Simulation summary

tetragonal In$_{3}$CuP$_{2}$Se$_{2}$ [P$\bar{4}$m2], temperature: 300 | Boltzmann equation in r2SCAN+rVV10 | mean lattice thermal conductivity in r2SCAN with dispersion forces at 300 K: 10.17 W/(m K) | lattice thermal conductivity in its worst direction at 300 K by the Boltzmann equation in r2SCAN: 7.77 W/(m K) | ratio of the best direction's lattice thermal conductivity to the worst's at 300 K by the Boltzmann equation in r2SCAN: 1.47 | mean width of the phonons, as a share of their frequency, at 300 K by the Boltzmann equation in r2SCAN: 2.17 % | share of the lattice thermal conductivity that is tunnelling between modes at 300 K by the Boltzmann equation in r2SCAN: 0.76 %
orthorhombic lanthanum indium sulfide LaInS$_{3}$ [Pnma], temperature: 300 | Boltzmann equation in r2SCAN+rVV10 | mean lattice thermal conductivity in r2SCAN with dispersion forces at 300 K: 2.2 W/(m K) | lattice thermal conductivity in its worst direction at 300 K by the Boltzmann equation in r2SCAN: 1.90 W/(m K) | ratio of the best direction's lattice thermal conductivity to the worst's at 300 K by the Boltzmann equation in r2SCAN: 1.42 | mean width of the phonons, as a share of their frequency, at 300 K by the Boltzmann equation in r2SCAN: 2.85 % | share of the lattice thermal conductivity that is tunnelling between modes at 300 K by the Boltzmann equation in r2SCAN: 11.89 %
rhombohedral Er$_{2}$CTe [R$\bar{3}$m], temperature: 300 | Boltzmann equation in r2SCAN+rVV10 (remark: without scattering by electrons; metallic, and in good metals electrons carry most of the heat; the lattice part leaves out scattering by electrons, so may be too high) | mean lattice thermal conductivity in r2SCAN with dispersion forces at 300 K: 8.1 W/(m K) | lattice thermal conductivity in its worst direction at 300 K by the Boltzmann equation in r2SCAN: 8.00 W/(m K) | ratio of the best direction's lattice thermal conductivity to the worst's at 300 K by the Boltzmann equation in r2SCAN: 1.05
trigonal Mg$_{3}$SeS$_{2}$ [P$\bar{3}$m1], temperature: 300 | Boltzmann equation in r2SCAN+rVV10 | mean lattice thermal conductivity in r2SCAN with dispersion forces at 300 K: 6.28 W/(m K) | lattice thermal conductivity in its worst direction at 300 K by the Boltzmann equation in r2SCAN: 5.69 W/(m K) | ratio of the best direction's lattice thermal conductivity to the worst's at 300 K by the Boltzmann equation in r2SCAN: 1.16 | mean width of the phonons, as a share of their frequency, at 300 K by the Boltzmann equation in r2SCAN: 1.70 % | share of the lattice thermal conductivity that is tunnelling between modes at 300 K by the Boltzmann equation in r2SCAN: 5.00 %
orthorhombic CuGeAsSe [Pca2$_{1}$], temperature: 300 | Boltzmann equation in r2SCAN+rVV10 | mean lattice thermal conductivity in r2SCAN with dispersion forces at 300 K: 7.45 W/(m K) | lattice thermal conductivity in its worst direction at 300 K by the Boltzmann equation in r2SCAN: 6.98 W/(m K) | ratio of the best direction's lattice thermal conductivity to the worst's at 300 K by the Boltzmann equation in r2SCAN: 1.16 | mean width of the phonons, as a share of their frequency, at 300 K by the Boltzmann equation in r2SCAN: 1.70 % | share of the lattice thermal conductivity that is tunnelling between modes at 300 K by the Boltzmann equation in r2SCAN: 2.00 %
trigonal RhLaTeO$_{6}$ [P312], temperature: 300 | Boltzmann equation in r2SCAN+rVV10 | mean lattice thermal conductivity in r2SCAN with dispersion forces at 300 K: 8.5 W/(m K) | lattice thermal conductivity in its worst direction at 300 K by the Boltzmann equation in r2SCAN: 7.01 W/(m K) | ratio of the best direction's lattice thermal conductivity to the worst's at 300 K by the Boltzmann equation in r2SCAN: 1.32 | mean width of the phonons, as a share of their frequency, at 300 K by the Boltzmann equation in r2SCAN: 0.90 % | share of the lattice thermal conductivity that is tunnelling between modes at 300 K by the Boltzmann equation in r2SCAN: 2.00 %
monoclinic praseodymium gallium telluride Pr$_{3}$GaTe$_{2}$ [C2/m], temperature: 300 | Boltzmann equation in r2SCAN+rVV10 (remark: without scattering by electrons; metallic, and in good metals electrons carry most of the heat; the lattice part leaves out scattering by electrons, so may be too high) | mean lattice thermal conductivity in r2SCAN with dispersion forces at 300 K: 12.2 W/(m K) | lattice thermal conductivity in its worst direction at 300 K by the Boltzmann equation in r2SCAN: 11.15 W/(m K) | ratio of the best direction's lattice thermal conductivity to the worst's at 300 K by the Boltzmann equation in r2SCAN: 1.19
rhombohedral GdH$_{2}$Cl [R$\bar{3}$m] | Boltzmann equation in r2SCAN+rVV10 (remark: without scattering by spins) | mean lattice thermal conductivity in r2SCAN with dispersion forces at 300 K: 13.8 W/(m K)
Ag₂HgSnTe₄ (silver mercury tin telluride) [No. 82], temperature: 300 | Boltzmann equation in r2SCAN+rVV10 (remark: without scattering by electrons) | mean lattice thermal conductivity in r2SCAN with dispersion forces at 300 K: 0.573 W/(m K) | lattice thermal conductivity in its worst direction at 300 K by the Boltzmann equation in r2SCAN: 0.54 W/(m K) | ratio of the best direction's lattice thermal conductivity to the worst's at 300 K by the Boltzmann equation in r2SCAN: 1.08
tetragonal ordered Mg$_{0.5}$Cd$_{0.5}$Se [I$\bar{4}$2d], temperature: 300 | Boltzmann equation in r2SCAN+rVV10 | mean lattice thermal conductivity in r2SCAN with dispersion forces at 300 K: 5.19 W/(m K) | lattice thermal conductivity in its worst direction at 300 K by the Boltzmann equation in r2SCAN: 5.12 W/(m K) | ratio of the best direction's lattice thermal conductivity to the worst's at 300 K by the Boltzmann equation in r2SCAN: 1.02 | mean width of the phonons, as a share of their frequency, at 300 K by the Boltzmann equation in r2SCAN: 1.20 % | share of the lattice thermal conductivity that is tunnelling between modes at 300 K by the Boltzmann equation in r2SCAN: 2.07 %
tetragonal copper cadmium aluminum telluride CuCdAlTe$_{3}$ [I$\bar{4}$2d], temperature: 300 | Boltzmann equation in r2SCAN+rVV10 | mean lattice thermal conductivity in r2SCAN with dispersion forces at 300 K: 4.03 W/(m K) | lattice thermal conductivity in its worst direction at 300 K by the Boltzmann equation in r2SCAN: 3.21 W/(m K) | ratio of the best direction's lattice thermal conductivity to the worst's at 300 K by the Boltzmann equation in r2SCAN: 1.39 | mean width of the phonons, as a share of their frequency, at 300 K by the Boltzmann equation in r2SCAN: 1.39 % | share of the lattice thermal conductivity that is tunnelling between modes at 300 K by the Boltzmann equation in r2SCAN: 4.21 %
Gd2Ni2Cl [P63/mmc], temperature: 300 | Boltzmann equation in r2SCAN+rVV10 (remark: without scattering by electrons or spins; metallic, and in good metals electrons carry most of the heat; the lattice part leaves out scattering by electrons, so may be too high) | mean lattice thermal conductivity in r2SCAN with dispersion forces at 300 K: 1.63 W/(m K) | lattice thermal conductivity in its worst direction at 300 K by the Boltzmann equation in r2SCAN: 0.60 W/(m K) | ratio of the best direction's lattice thermal conductivity to the worst's at 300 K by the Boltzmann equation in r2SCAN: 3.55
orthorhombic GeTe [Cmcm] | Boltzmann equation in r2SCAN+D4 (remark: without scattering by electrons) | mean lattice thermal conductivity in r2SCAN with dispersion forces at 300 K: 4.2 W/(m K) | lattice thermal conductivity in its worst direction at 300 K by the Boltzmann equation in r2SCAN: 0.77 W/(m K) | ratio of the best direction's lattice thermal conductivity to the worst's at 300 K by the Boltzmann equation in r2SCAN: 7.88 [measured: GeTe (rhombohedral, R3m): thermal conductivity = 3.37 W/(m K) (polycrystal, 7.8e+20 carriers per cm³, 298 K, lattice part)]
monoclinic SbAsSe$_{3}$ [P2$_{1}$/c], temperature: 300 | Boltzmann equation in r2SCAN+rVV10 | mean lattice thermal conductivity in r2SCAN with dispersion forces at 300 K: 1.64 W/(m K) | lattice thermal conductivity in its worst direction at 300 K by the Boltzmann equation in r2SCAN: 0.64 W/(m K) | ratio of the best direction's lattice thermal conductivity to the worst's at 300 K by the Boltzmann equation in r2SCAN: 4.20 | mean width of the phonons, as a share of their frequency, at 300 K by the Boltzmann equation in r2SCAN: 1.36 % | share of the lattice thermal conductivity that is tunnelling between modes at 300 K by the Boltzmann equation in r2SCAN: 4.86 %
chalcopyrite CuGaTe2 [I-42d], temperature: 300 | Boltzmann equation in r2SCAN+rVV10 | mean lattice thermal conductivity in r2SCAN with dispersion forces at 300 K: 13.13 W/(m K) | lattice thermal conductivity in its worst direction at 300 K by the Boltzmann equation in r2SCAN: 13.07 W/(m K) | ratio of the best direction's lattice thermal conductivity to the worst's at 300 K by the Boltzmann equation in r2SCAN: 1.01 | mean width of the phonons, as a share of their frequency, at 300 K by the Boltzmann equation in r2SCAN: 1.00 % | share of the lattice thermal conductivity that is tunnelling between modes at 300 K by the Boltzmann equation in r2SCAN: 1.22 % [measured: thermal conductivity = 0.064 W/(cm K) (chalcopyrite)]
monoclinic In$_{5}$As$_{3}$Se$_{3}$ [Cm], temperature: 300 | Boltzmann equation in r2SCAN+rVV10 | mean lattice thermal conductivity in r2SCAN with dispersion forces at 300 K: 5.1 W/(m K) | lattice thermal conductivity in its worst direction at 300 K by the Boltzmann equation in r2SCAN: 4.12 W/(m K) | ratio of the best direction's lattice thermal conductivity to the worst's at 300 K by the Boltzmann equation in r2SCAN: 1.40 | mean width of the phonons, as a share of their frequency, at 300 K by the Boltzmann equation in r2SCAN: 1.00 % | share of the lattice thermal conductivity that is tunnelling between modes at 300 K by the Boltzmann equation in r2SCAN: 1.00 %
Ag2BeSnTe4 [I-4], temperature: 300 | Boltzmann equation in r2SCAN+rVV10 | mean lattice thermal conductivity in r2SCAN with dispersion forces at 300 K: 1.58 W/(m K) | lattice thermal conductivity in its worst direction at 300 K by the Boltzmann equation in r2SCAN: 1.49 W/(m K) | ratio of the best direction's lattice thermal conductivity to the worst's at 300 K by the Boltzmann equation in r2SCAN: 1.08 | mean width of the phonons, as a share of their frequency, at 300 K by the Boltzmann equation in r2SCAN: 3.02 % | share of the lattice thermal conductivity that is tunnelling between modes at 300 K by the Boltzmann equation in r2SCAN: 4.80 %
cubic ordered Mg$_{0.25}$Cd$_{0.75}$Se [P$\bar{4}$3m], temperature: 300 | Boltzmann equation in r2SCAN+rVV10 | mean lattice thermal conductivity in r2SCAN with dispersion forces at 300 K: 4.8 W/(m K) | lattice thermal conductivity in its worst direction at 300 K by the Boltzmann equation in r2SCAN: 4.76 W/(m K) | ratio of the best direction's lattice thermal conductivity to the worst's at 300 K by the Boltzmann equation in r2SCAN: 1.00 | mean width of the phonons, as a share of their frequency, at 300 K by the Boltzmann equation in r2SCAN: 1.90 % | share of the lattice thermal conductivity that is tunnelling between modes at 300 K by the Boltzmann equation in r2SCAN: 3.00 %
tetragonal ZnCu$_{2}$SiTe$_{4}$ [I$\bar{4}$], temperature: 300 | Boltzmann equation in r2SCAN+rVV10 | mean lattice thermal conductivity in r2SCAN with dispersion forces at 300 K: 8.69 W/(m K) | lattice thermal conductivity in its worst direction at 300 K by the Boltzmann equation in r2SCAN: 8.44 W/(m K) | ratio of the best direction's lattice thermal conductivity to the worst's at 300 K by the Boltzmann equation in r2SCAN: 1.04 | mean width of the phonons, as a share of their frequency, at 300 K by the Boltzmann equation in r2SCAN: 1.08 % | share of the lattice thermal conductivity that is tunnelling between modes at 300 K by the Boltzmann equation in r2SCAN: 0.94 %
rhombohedral SiTe [R3m], temperature: 300 | Boltzmann equation in r2SCAN+rVV10 (remark: without scattering by electrons) | mean lattice thermal conductivity in r2SCAN with dispersion forces at 300 K: 6.66 W/(m K) | lattice thermal conductivity in its worst direction at 300 K by the Boltzmann equation in r2SCAN: 5.36 W/(m K) | ratio of the best direction's lattice thermal conductivity to the worst's at 300 K by the Boltzmann equation in r2SCAN: 1.36
tetragonal ordered Cd$_{0.2}$Zn$_{0.8}$Se [I$\bar{4}$], temperature: 300 | Boltzmann equation in r2SCAN+rVV10 | mean lattice thermal conductivity in r2SCAN with dispersion forces at 300 K: 8.35 W/(m K) | lattice thermal conductivity in its worst direction at 300 K by the Boltzmann equation in r2SCAN: 8.15 W/(m K) | ratio of the best direction's lattice thermal conductivity to the worst's at 300 K by the Boltzmann equation in r2SCAN: 1.04 | mean width of the phonons, as a share of their frequency, at 300 K by the Boltzmann equation in r2SCAN: 1.35 % | share of the lattice thermal conductivity that is tunnelling between modes at 300 K by the Boltzmann equation in r2SCAN: 1.98 %
tetragonal zinc beryllium telluride Zn$_{3}$BeTe$_{4}$ [I$\bar{4}$2m], temperature: 300 | Boltzmann equation in r2SCAN+rVV10 | mean lattice thermal conductivity in r2SCAN with dispersion forces at 300 K: 15.8 W/(m K) | lattice thermal conductivity in its worst direction at 300 K by the Boltzmann equation in r2SCAN: 15.11 W/(m K) | ratio of the best direction's lattice thermal conductivity to the worst's at 300 K by the Boltzmann equation in r2SCAN: 1.07 | mean width of the phonons, as a share of their frequency, at 300 K by the Boltzmann equation in r2SCAN: 0.69 % | share of the lattice thermal conductivity that is tunnelling between modes at 300 K by the Boltzmann equation in r2SCAN: 0.57 %
rhombohedral thulium tin telluride Tm$_{2}$SnTe [R$\bar{3}$m], temperature: 300 | Boltzmann equation in r2SCAN+rVV10 (remark: without scattering by electrons; metallic, and in good metals electrons carry most of the heat; the lattice part leaves out scattering by electrons, so may be too high) | mean lattice thermal conductivity in r2SCAN with dispersion forces at 300 K: 9.6 W/(m K) | lattice thermal conductivity in its worst direction at 300 K by the Boltzmann equation in r2SCAN: 9.45 W/(m K) | ratio of the best direction's lattice thermal conductivity to the worst's at 300 K by the Boltzmann equation in r2SCAN: 1.02
orthorhombic sodium zinc aluminum sulfide NaZn$_{2}$AlS$_{4}$ [Pmn2$_{1}$], temperature: 300 | Boltzmann equation in r2SCAN+rVV10 | mean lattice thermal conductivity in r2SCAN with dispersion forces at 300 K: 4.38 W/(m K) | lattice thermal conductivity in its worst direction at 300 K by the Boltzmann equation in r2SCAN: 3.62 W/(m K) | ratio of the best direction's lattice thermal conductivity to the worst's at 300 K by the Boltzmann equation in r2SCAN: 1.43 | mean width of the phonons, as a share of their frequency, at 300 K by the Boltzmann equation in r2SCAN: 1.94 % | share of the lattice thermal conductivity that is tunnelling between modes at 300 K by the Boltzmann equation in r2SCAN: 4.09 %